Calculated properties

Formula & Symmetry & Theory & Result \\
\hline
BeHI & P21/c & r2SCAN+rVV10 & magnetic moment 0.00 Bohr magnetons per atom \\
K2PdCl4 & P4/mmm & DFT (r2SCAN) & high-frequency dielectric constant 2.74 \\